First-principles data

ωB97M-V//r²SCAN+rVV10 run on a-HfO2 slab with 6.7 surface OH per nm², reaction HfCp2Me2 → Hf(C5H5)2Me* + Me* (HfCp2Me2 = bis(cyclopentadienyl)dimethylhafnium), in-plane cell area 1.19 nm² (remark: not checked against measurements; one patch of a glass that a learned potential made) finished: reaction energy (from the separated reactants to the adsorbed products) = -1.15 eV